Calculated properties

Compound; Space group; Theory; Result
Tl2PdCl6; Fm-3m; DFT-r2SCAN; formation energy -0.93 eV per atom
KAl(CO3)2; R-3; DFT-PBE; formation energy -1.93 eV per atom
Y2CBr; P63/mmc; DFT-r2SCAN; incompressibility 76 GPa
potassium ruthenate(VI) (K2RuO4); P-62m; DFT-HSE06; calculated direct band gap 2.76 eV
TlCrBr3; C2/c; r²SCAN+rVV10; "density 5.72 g cm⁻³; energy relative to competing phases 6 meV/atom; E_coh 3.08 eV per atom"
Mg2Hf3Zr2O12; P-1; DFT-PBE; cell volume per atom 11.9 Å^3/atom
Rb2IrF6; P-3m1; DFT-r2SCAN; magnetization M 0.00 μ_B/atom
NaMo2O4; P-1; r²SCAN+U; cell volume per atom 13.5 Å^3/atom